Computed values

compound	case	method	remark	mean optical permittivity
P21/c HfO2 with 6.25% of the cations replaced by Sr and 12.5% by Ta	fully relaxed Hf26Ta4Sr2O64 supercell, one special quasi-random structure	PBEsol	not checked against measurements	5.03
polar orthorhombic (Pca21) ZrO2 with Si on 3.12% of the cation sites and Ce on 3.12% of the cation sites	fully relaxed Zr30SiCeO64 supercell, one special quasi-random structure	HSE06	not checked against measurements	4.67
(Al, Mo)-codoped t-Hf0.5Zr0.5O2 (P42/nmc) with dopants on 12.5% and 6.25% of cation sites, respectively	fully relaxed Hf13Zr13Al4Mo2O64 supercell, one special quasi-random structure	PBEsol	not checked against measurements; the tetragonal cell is distorted, and is tetragonal only on average	5.31